[HISS] a Si dangling bond (backed by two O and one Si) near the interface of SiO2 on Si(111), 1.4 Å into the amorphous SiO2 from interface 1, total charge +1, reaction: Si-H + H on an anion → bare Si + H2 (remark: one path at one site in one model; the same calculation in HSE06 missed its lab check): E_TS − [E(DB⁰) + E(H₂, gas) + E(h⁺ at Si VBM)] = -0.29 eV, ΔE of the final state (reference: dangling bond alone at q = 0, free H₂, one hole at the Si VBM) = -0.92 eV
[HISS] dangling bond on a silicon atom with two Si and one O nearest neighbors, in the vicinity of the Al₂O₃/Si(001) interface, 0.6 Å into the Si from interface 2, the lower (001) face of Si against Al2O3, total charge +1, reaction: Si-H + H on an anion → bare Si + H2 (remark: one path at one site in one model; the same calculation in HSE06 missed its lab check): E_TS − [E(DB⁰) + E(H₂, gas) + E(h⁺ at Si VBM)] = -0.10 eV, ΔE of the final state (reference: dangling bond alone at q = 0, free H₂, one hole at the Si VBM) = -0.38 eV
[HSE06] Si dangling bond (two Si and one O back bonds) near the interface of HfO₂ on Si(001) with a SiO₂ interlayer, 0.6 Å into the Si from interface 1, the upper (001) face of Si against SiO2, total charge +1, reaction: Si-H + H in a bond of the channel → bare Si + H2 (remark: one path at one site in one model; this method missed its lab check): E_TS − [E(DB⁰) + E(H₂, gas) + E(h⁺ at Si VBM)] = 0.40 eV, ΔE of the final state (reference: dangling bond alone at q = 0, free H₂, one hole at the Si VBM) = -0.32 eV